Calculations on the etch step (*Ge)2(*SiH)GeH + HCl(g) → (*Ge)2GeHCl + *SiH2 (HCl breaking the Ge-Si dimer bond) on Si0.5Ge0.5(100)-(2×1), with one H on each dimer atom (1.22 nm² cell) with transition-state theory on r2SCAN+rVV10 (remark: this method missed its lab check on barriers; one random arrangement of the alloy) yield a common logarithm of the reaction frequency per free site in s⁻¹ at 25 °C, gas supplied at 1 Torr of -15.8, a common logarithm of the reaction frequency per free site in s⁻¹ at 250 °C, gas supplied at 1 Torr of -7.7, a common logarithm of the reaction frequency per free site in s⁻¹ at 600 °C, gas supplied at 1 Torr of -3.2 and a log10 of the rate constant (s⁻¹) from the adsorbed state at 25 °C of -9.8.
With transition-state theory on HSE06-D3(BJ)//r2SCAN+rVV10, we obtain for the reaction O-AlMe2* + NH3 → O-AlMe(NH2)* + CH4 (co-reactant's ligand exchange; following O-H* + AlMe3 → O-AlMe2* + CH4; the grafted Al is bonded to one O and one OH of the surface) on hydroxylated (101) surface of α-cristobalite SiO2, 4.9 OH nm⁻², all single silanols (lateral cell area of 1.63 nm²) (remark: r2SCAN+rVV10 missed its lab check on barriers) a log10 of the number of barrier crossings per second per free site from the gas at 1 Torr, 300 °C of 3.2, a log10 of the number of barrier crossings per second per free site from the gas at 1 Torr, 400 °C of 3.1, a log10 of the rate constant in s⁻¹ from the adsorbed state at 100 °C of 0.0, a log10 of the rate constant in s⁻¹ from the adsorbed state at 200 °C of 2.4, a log10 of the rate constant in s⁻¹ from the adsorbed state at 300 °C of 4.0 and a log10 of the rate constant in s⁻¹ from the adsorbed state at 400 °C of 5.0.
Calculations on the etch step (*Si)3SiBr + H2O(g) → (*Si)2SiBr(OH) + *SiH (H2O breaking the Si-Si back bond) on bromine-terminated silicon (111) with one Si-Br bond per top-layer atom (1.15 nm² slab model) with transition-state theory on HSE06-D3(BJ)//r2SCAN+rVV10 with a CCSD(T) cluster correction (remark: r2SCAN+rVV10 missed its lab check on barriers; a higher saddle may lie on the way) yield a decadic logarithm of the barrier-crossing frequency per vacant site in s⁻¹ from the gas at 1 Torr and 25 °C of -46.5, a decadic logarithm of the barrier-crossing frequency per vacant site in s⁻¹ from the gas at 1 Torr and 250 °C of -25.8 and a decadic logarithm of the barrier-crossing frequency per vacant site in s⁻¹ from the gas at 1 Torr and 600 °C of -14.6.
Calculations on the reaction H2S(g) → SH* + H* (dissociative adsorption; SH goes to the In atom and H to the P atom) at the two atoms of one dimer (bare In and bare P) on clean InP(001)-(2×4) in the mixed-dimer model (lateral cell area of 2.77 nm²) with transition-state theory on rev-vdW-DF2//r2SCAN+rVV10 (remark: r2SCAN+rVV10 missed its lab check on barriers) yield a log10 of the number of barrier crossings per second per free site from the gas at 1 Torr, 400 °C of 3.6, a log10 of the number of barrier crossings per second per free site from the gas at 1 Torr, 550 °C of 3.4, a log10 of the number of barrier crossings per second per free site from the gas at 1 Torr, 700 °C of 3.4, a log10 of the rate constant in s⁻¹ from the adsorbed state at 400 °C of 9.7, a log10 of the rate constant in s⁻¹ from the adsorbed state at 550 °C of 10.0 and a log10 of the rate constant in s⁻¹ from the adsorbed state at 700 °C of 10.2.
With transition-state theory on rev-vdW-DF2//r2SCAN+rVV10, we obtain for the ligand transfer F* + Al(CH3)3 → CH3* + AlF(CH3)2, which hands CH3 to a top Hf atom (originally bonded to 5 F and 1 O) on a-HfO2 with 6.7 F/nm² (A = 1.19 nm² per surface cell) (remark: r2SCAN+rVV10 missed its lab check on barriers; a higher saddle may lie on the way; a lower path may exist; one patch of a glass that a learned potential made; the products lie above the transition state; the surface is metastable, as it has a lower form) a common logarithm of the reaction frequency per free site in s⁻¹ at 150 °C, gas supplied at 1 Torr of 1.1, a common logarithm of the reaction frequency per free site in s⁻¹ at 250 °C, gas supplied at 1 Torr of 0.5, a common logarithm of the reaction frequency per free site in s⁻¹ at 350 °C, gas supplied at 1 Torr of 0.2, a log10 of the rate constant (s⁻¹) from the adsorbed state at 150 °C of 4.2, a log10 of the rate constant (s⁻¹) from the adsorbed state at 250 °C of 5.7 and a log10 of the rate constant (s⁻¹) from the adsorbed state at 350 °C of 6.7.
With transition-state theory on r2SCAN+rVV10, we obtain for the reaction PH3(g) → PH2* + H* (dissociative adsorption) at the two atoms of one dimer (bare Si and bare Si) on clean Si(001)-(2×1) with a single substitutional Ga in the top layer, at the nearest equivalent site not directly bonded to the reaction site (lateral cell area of 2.36 nm²) (remark: this method missed its lab check on barriers) a log10 of the number of barrier crossings per second per free site from the gas at 1 Torr, 800 °C of 4.5 and a log10 of the number of barrier crossings per second per free site from the gas at 1 Torr, 1000 °C of 4.2.
With transition-state theory on HSE06-D3(BJ)//r2SCAN+rVV10, we obtain for the reaction SiCl2(g) + H* → SiHCl2* (insertion in a surface bond) at a surface Si atom on Si(001)-(2×1)-H surface, one C atom located just below the surface reaction site (lateral cell area of 2.36 nm²) (remark: not checked against measurements) a log10 of the number of barrier crossings per second per free site from the gas at 1 Torr, 400 °C of 3.0, a log10 of the number of barrier crossings per second per free site from the gas at 1 Torr, 600 °C of 2.6, a log10 of the number of barrier crossings per second per free site from the gas at 1 Torr, 800 °C of 2.5, a log10 of the number of barrier crossings per second per free site from the gas at 1 Torr, 1000 °C of 2.4, a log10 of the rate constant in s⁻¹ from the adsorbed state at 400 °C of 8.1 and a log10 of the rate constant in s⁻¹ from the adsorbed state at 600 °C of 9.1.
Calculations on the etch step *NH + HF(g) → F (on 1 Al) + *NH-H (HF splitting its H-F bond) on F/H-terminated AlN(10-10) (one F per surface Al, one H per surface N) (0.93 nm² slab model) with transition-state theory on HSE06-D3(BJ)//r2SCAN+rVV10 (remark: not checked against measurements) yield a decadic logarithm of the barrier-crossing frequency per vacant site in s⁻¹ from the gas at 1 Torr and 25 °C of -20.1, a decadic logarithm of the barrier-crossing frequency per vacant site in s⁻¹ from the gas at 1 Torr and 250 °C of -10.5, a decadic logarithm of the barrier-crossing frequency per vacant site in s⁻¹ from the gas at 1 Torr and 600 °C of -5.4, a log10 of the rate constant in s⁻¹ for reaction from the adsorbed state at 25 °C of -17.7, a log10 of the rate constant in s⁻¹ for reaction from the adsorbed state at 250 °C of -5.1 and a log10 of the rate constant in s⁻¹ for reaction from the adsorbed state at 600 °C of 1.5.